Q: What does r²SCAN give for LaCu<sub>9</sub>Si<sub>4</sub> [I4/mcm]?
A: The Si 3p PDOS per atom integrated over occupied states is 3.3 and the band center ε_3p − E<sub>F</sub> of occupied Si states is -4.37 eV.

Task: estimate the r²SCAN+U result for Tl<sub>5</sub>Ce<sub>2</sub>Br<sub>12</sub> [C2/m].
Answer: average volume of thallium atoms by Bader partitioning 32.7 Å^3, average volume of cerium atoms by Bader partitioning 21.0 Å^3 and average volume of bromine atoms by Bader partitioning 41.6 Å^3